Simulation summary

| Formula | Space group | Theory | Bulk modulus [GPa] |
|---|---|---|---|
| monoclinic potassium lithium cadmium oxide KLiCdO2 | C2/m | r2SCAN | 54 |